First-principles data

C1 N3 Nb2 Ti2 (#139) | GGA-PBEsol | calculated energy gap: 0.00 eV
Bi1 Sc1 Se2 Te1 (#160), isolated sheet, 2L | r²SCAN (remark: doubtful) | ionisation energy: 6.00 eV
intermetallic TiNb (#65), (100) surface plane, film 8.2 angstroms in thickness | GGA-PBE | average nearest-neighbor distance ⟨dNN⟩: 2.740 Å | vertical distance between the film's topmost and bottommost nuclei: 6.244 Å | shortest interatomic contact: 2.702 Å
B2 CuZn, (110) surface plane, film 8.4 angstroms in thickness | DFT-LDA (remark: doubtful: it includes the strain energy of another functional's geometry) | specific surface energy: 1.57 J/m2
ordered Si0.5Ge0.3Sn0.2 (#160) | GGA-PBE | ΔEf: 0.10 eV per atom
hcp zinc metal (#194), point defect Cd_Zn, substitution level 1/36 | r²SCAN (remark: doubtful) | substitution energy: 0.83 eV
Ge4 S1 Se2 Te1 (#6), point defect Bi_Ge (site 2 of 4), substitution level 1/16 | rVV10 | a-axis length: 4.631 Å | unit-cell parameter b: 3.964 Å | lattice parameter c: 11.32 Å | avg. dopant–NN distance: 2.777 Å | volume change per atom: 1.207 %
InGa5N6 (indium gallium nitride) (#157) | GFN1-xTB (tight binding) | ΔH_mix relative to InN (P63mc) and GaN (P63mc): -46.09 meV per atom
PbSiGe2 (P3m1), neutral Pb vacancy (next to 3 Ge and 1 Si), 32-atom cell, from the pure elements | LAK (remark: doubtful: it includes the strain energy of another functional's geometry) | formation enthalpy: 0.21 eV
Hf1 S1 Se1 (#11), isolated sheet, 2L | DFT-LDA | ionisation energy: 5.94 eV
SrGaAl2As (strontium gallium aluminum arsenide) (#156) | SCAN | density of states N(E) averaged over approximately EF ± 0.4 eV: 0.218 states/eV per atom
Ti3InO6 (titanium indium oxide) (#146) | GGA-PBEsol | density: 5.380 g/cm³ | average nearest-neighbor distance ⟨dNN⟩: 1.999 Å | a-axis length: 5.195 Å | lattice parameter c: 14.04 Å | mean In–neighbor distance (6 nearest neighbors): 2.219 Å | mean Ti–neighbor distance (6 nearest neighbors): 2.044 Å
RuIr (P-6m2), (11-20) surface, 8.1 Å film | BLYP | WF: 4.49 eV
cubic boron nitride, (110) surface plane, film 3.8 angstroms in thickness | GGA-PBEsol | ionisation energy: 6.27 eV
BiSbS2I2 (Pmc21), sheet, 2 layers | PBE+D3(BJ) | average nearest-neighbor distance ⟨dNN⟩: 2.760 Å | vertical distance between the top and bottom atoms: 21.59 Å | average interlayer spacing: 10.10 Å
cubic Mn3Ga (Fm-3m) | r²SCAN (remark: not the ground state) | net spin moment: 1.52 Bohr magnetons per atom; vs experiment: Mn3Ga (cubic D0_3, Fm-3m): saturation moment per atom = 0.133 μB (film, 300 K, on V-buffered MgO, possible atomic disorder)
As1 Ga2 In2 P3 (#38) | r²SCAN | compression modulus: 75 GPa
CdHgSSe (R3m) | r²SCAN | a-axis length: 4.274 Å | lattice parameter c: 20.89 Å
Ti2CSi (Pmc21), (010) surface, 9.4 Å film | r²SCAN | density of states N(E) averaged over approximately EF ± 0.2 eV: 0.575 states/eV per atom
ordered Mg0.4Zn0.6O (#44), neutral point defect V_Zn (site 1 of 2), supercell of 30 atoms | PBEsol+D3(BJ) | total spin magnetic moment of the cell: 2 μ_B | maximum local spin moment: 0.337 μ_B
Fe2CoPd (P4/mmm), (110) surface, 7.6 Å film | GGA-PBE | density of states N(E) averaged over approximately EF ± 0.2 eV: 0.902 states/eV per atom | maximum local spin moment: 2.977 μ_B
PbSnTe3 (lead tin telluride) (#160), (11-20) surface plane, film 6.5 angstroms in thickness | optB88-vdW | ionisation energy: 4.97 eV
ZrSn2S6 (C2/m), sheet, 2 layers | HSE06@PBE | calculated Eg^dir: 2.297 eV
barium diselenide (#15), (010) surface plane, film 12.0 angstroms in thickness | SevenNet-0 (machine-learned potential) (remark: doubtful) | specific surface energy: 0.46 J/m2
dimagnesium silicide (#225), neutral point defect V_Mg, supercell of 24 atoms | r²SCAN | average outward breathing displacement of the defect's nearest neighbours: 0.049 Å | largest displacement of a host atom: 0.124 Å
2H-SnS2 (P-3m1) | LDA (VWN) | conduction-band effective mass: 0.36 mₑ
PdNiGe2 (palladium nickel germanide) (#31), (100) surface plane, film 5.3 angstroms in thickness | GGA-PBE | average nearest-neighbor distance ⟨dNN⟩: 2.383 Å | vertical distance between the film's topmost and bottommost nuclei: 3.610 Å | shortest interatomic contact: 2.328 Å
CoPd2Ni3 (Amm2), (010) surface, 5.6 Å film | WC (remark: doubtful: it includes the strain energy of another functional's geometry) | specific surface energy: 2.42 J/m2
InGaZnO4 (R3m) | MACE-MPA-0+D3(BJ) (machine-learned potential) | ΔEf: -1.85 eV per atom
lead zirconate titanate 50/50 (#99) | GGA-PBEsol | mean atomic volume: 13.4 Å^3/atom
intermetallic Li3Au (#225), (110) surface plane, film 8.8 angstroms in thickness | GGA-PBEsol | WF: 3.20 eV
ThOs2B2 (thorium osmium boride) (#70) | DFT-LDA | density of states N(E) averaged over approximately EF ± 0.4 eV: 0.353 states/eV per atom